bare Ir(111) slab, surface Ir atom (bonded to 9 Ir, and to C of the adsorbate; 0.1 Å above the adsorbate-free surface's top heavy atom; one of 3 alike) beside intact adsorbed Pt(MeCp)Me3, coverage 0.98 per nm²; r2SCAN on r2SCAN+rVV10 geometries; Bader charge of Ir (ground state) 0.04 e; Bader charge of Ir (with the core hole, counting its charge) -0.13 e; range of the initial-state Ir 4f7/2 shifts over the like atoms (highest less lowest) 0.07 eV